crystal, symmetry, system, method, result
W17InAs2, "P4/nmm, No. 129", -, r2SCAN, net magnetization 0.00 μB per atom
Na2Ir2O7, "I4_1md, No. 109", (114) slab, r2SCAN, surface energy σ 0.95 J/m²
CsBaTa3Ru8In2Sn5, "P-4m2, No. 115", -, r2SCAN+rVV10, cell volume per atom 23.0 Å^3/atom
RbMnZnAs2, "Cccm, No. 66", -, r2SCAN, bulk modulus K 30 GPa
CoMnN2, "I-42d, No. 122", -, r2SCAN, net magnetization 0.00 μB per atom
Ag2InBSe4, "I-4, No. 82", -, r2SCAN, cell volume per atom 23.5 Å^3/atom
HfTi2O6, "Pbcn, No. 60", -, r2SCAN+U, calculated density 6.49 g/cm^3; energy relative to the most stable decomposition products 9 meV/atom
Zn3CrN4, "Pmn2_1, No. 31", -, r2SCAN, bulk modulus K 169 GPa
Ti5N4, "I4/m, No. 87", -, PBEsol, computed band gap 0.00 eV
2H-LiNbS2, P63/mmc, -, r2SCAN+rVV10, bulk modulus K 90 GPa
B2AsP, "P3m1, No. 156", -, r2SCAN, calculated density 4.18 g/cm^3; energy relative to the most stable decomposition products 49 meV/atom; crystal binding energy relative to isolated atoms 4.92 eV/atom
Mn2C, "Pnnm, No. 58", (110) slab, r2SCAN, electron work function 3.90 eV
Ag5Cu2I8, "P-42m, No. 111", (111) slab, r2SCAN, surface energy σ 0.13 J/m²
CdThSe3, Cmcm, (001) surface, r2SCAN+rVV10, surface energy σ 0.69 J/m²
LaNi2Rh3, "P6/mmm, No. 191", "(20-21) slab, no spin", r2SCAN, surface energy σ 1.94 J/m²
Ba3TaAs3Se, "R3m, No. 160", -, r2SCAN+rVV10, E_f -1.24 eV/atom